monoclinic Tb4OsBr4 (C2/c, monoclinic) by r2SCAN+rVV10 → Tb–Os nearest-neighbor distance 2.89 Å, Tb–Br nearest-neighbor distance 2.94 Å
Tl2NdTbS4 (P2/m) by r2SCAN+rVV10 → Tb–S nearest-neighbor distance 2.76 Å, Nd–S nearest-neighbor distance 2.83 Å, Tl–S nearest-neighbor distance 3.19 Å
orthorhombic Sc6Co2Bi (Immm, orthorhombic) by r2SCAN → Co–Co nearest-neighbor distance 2.19 Å, Sc–Co nearest-neighbor distance 2.44 Å, Sc–Bi nearest-neighbor distance 2.95 Å
orthorhombic KTlSeO4 (Cmcm, orthorhombic) by r2SCAN → Se–O nearest-neighbor distance 1.64 Å, K–O nearest-neighbor distance 2.73 Å, Tl–O nearest-neighbor distance 2.82 Å
rhombohedral Ba3As2S8 (R-3m, rhombohedral) by r2SCAN+rVV10 → As–S nearest-neighbor distance 2.14 Å, Ba–S nearest-neighbor distance 3.04 Å
trigonal Ca10V6O25 (P-3, trigonal) by r2SCAN → V–O nearest-neighbor distance 1.69 Å, Ca–O nearest-neighbor distance 2.28 Å
rhombohedral LaNiGaAl (R3m, rhombohedral) by r2SCAN → Ni–Al nearest-neighbor distance 2.44 Å, Ni–Ga nearest-neighbor distance 2.46 Å, La–Ga nearest-neighbor distance 3.19 Å
hexagonal LaPtSi (P-6m2, hexagonal) by r2SCAN → Pt–Si nearest-neighbor distance 2.43 Å, La–Pt nearest-neighbor distance 3.28 Å